DFT results

WMo3S3Te5 (Pm), at 2 GPa / LDA / hole mass (harmonic mean over directions): 1.949 m_e
thorium titanate (C2/c) / BLYP / hole mass (harmonic mean over directions): 2.456 m_e
BaAl₂SnO₆ (R32), at 2.5 GPa / PBEsol (remark: doubtful: the gap is so narrow that the bands may be inverted) / hole mass (harmonic mean over directions): 1.003 m_e
Ge₄SSeTe₂ (Pm) / rSCAN / hole mass (harmonic mean over directions): 0.321 m_e
AlB₂N₃ (Fmm2), at 0.5 GPa / PBE (remark: doubtful) / hole mass (harmonic mean over directions): 1.018 m_e
InGa₃O₆ (Cm) / LAK (remark: doubtful) / hole mass (harmonic mean over directions): 0.825 m_e
Sn₃GeO₈ (C2/m), uniaxial [100] strain of -1.5% / PBEsol / hole mass (harmonic mean over directions): 5.288 m_e
cubic potassium hexachlorotellurate (Fm3̄m), at 1 GPa / PBEsol (remark: doubtful) / hole mass (harmonic mean over directions): 1.652 m_e
Cs₂TaNbO₆ (P4/mmm) / PBE (remark: doubtful) / hole mass (harmonic mean over directions): 0.582 m_e
elpasolite K2LiScF6 (Fm-3m), at 6 GPa / PBE (remark: doubtful) / hole mass (harmonic mean over directions): 2.828 m_e
InAlSb₂ (P4̄m2), uniaxial [001] strain of +1.6% / PBEsol / hole mass (harmonic mean over directions): 0.080 m_e / energy relative to the unstrained cell: 0.991 meV/atom / uniaxial stress, positive in tension: 0.734 GPa
Cd4HgS5 (Imm2), +1% biaxial strain in the (001) plane / r2SCAN+rVV10 / hole mass (harmonic mean over directions): 0.291 m_e / energy relative to the unstrained cell: 0.635 meV/atom / mean in-plane stress, positive in tension: 0.400 GPa
Ge2In2O5 (P-3m1) / LDA (remark: doubtful: the gap is so narrow that the bands may be inverted) / hole mass (harmonic mean over directions): 1.118 m_e
HfTiZr2O8 (I-42m), +2% biaxial strain in the (100) plane / PBEsol / hole mass (harmonic mean over directions): 1.681 m_e / energy relative to the unstrained cell: 9.100 meV/atom / mean in-plane stress, positive in tension: 6.662 GPa
Ga₅P₄As (Imm2) / PBE / hole mass (harmonic mean over directions): 0.176 m_e
In₂B₃N₅ (Fmm2), at 1 GPa / SCAN (remark: doubtful) / hole mass (harmonic mean over directions): 1.055 m_e
AgLaI4 (Pmc21) / SCAN / hole mass (harmonic mean over directions): 1.722 m_e
ScGe₂TaO₆ (Fm3̄m), at 3 GPa / TPSS (remark: doubtful) / hole mass (harmonic mean over directions): 1.552 m_e
calcite-type gallium borate, uniaxial [11̄00] strain of -0.5% / LDA (remark: doubtful) / hole mass (harmonic mean over directions): 1.394 m_e
InGaS₂ (P3m1) / LDA / hole mass (harmonic mean over directions): 0.385 m_e
LuTaO4 (P-4m2) / PBE / hole mass (harmonic mean over directions): 1.436 m_e
cobalt antimony sulfide (P2₁3), (001) biaxial strain, ε∥ = -2.4%, ε⊥ = 0 / PBEsol / hole mass (harmonic mean over directions): 0.442 m_e / energy relative to the unstrained cell: 21.74 meV/atom / mean in-plane stress, positive in tension: -9.553 GPa
Hf₃ZrO₈ (P4̄m2), (110)-plane biaxial strain: +3% / PBEsol / hole mass (harmonic mean over directions): 1.253 m_e
Cd₃ZnTe₄ (Cm) / LDA / hole mass (harmonic mean over directions): 0.175 m_e
AlInO3 (R-3c) / r²SCAN (remark: doubtful) / hole mass (harmonic mean over directions): 5.663 m_e
Cd₂SeS (P4̄m2), uniaxial [100] strain of +2% / PBEsol / hole mass (harmonic mean over directions): 0.195 m_e / energy relative to the unstrained cell: 1.404 meV/atom / uniaxial stress, positive in tension: 0.922 GPa
ScGaAl₂O₆ (R3), 50% unlike-species pairs, R3 ordering / PBEsol / hole mass (harmonic mean over directions): 2.198 m_e / energy relative to the R3 order with 100% unlike pairs: 7.469 meV/atom
PbHfO3 (Pm-3m), on the lattice of PbTiO3 / RPBE / hole mass (harmonic mean over directions): 0.430 m_e
Cd3STe2 (Cm), +2.4% biaxial strain in the (001) plane, other dimensions held / PBE (remark: doubtful: the gap is so narrow that the bands may be inverted) / hole mass (harmonic mean over directions): 0.123 m_e
MgZnO₂ (Cm), uniaxial [010] strain of -2.4% / TPSS (remark: doubtful) / hole mass (harmonic mean over directions): 0.872 m_e
Pb₃ZrTi₂O₉ (Pm), (001)-plane biaxial strain: +1.5% / revPBE / hole mass (harmonic mean over directions): 0.572 m_e
GeSi₃O₈ (Cmmm), (001)-plane biaxial strain: +1.6% / GLLB-SC / hole mass (harmonic mean over directions): 1.413 m_e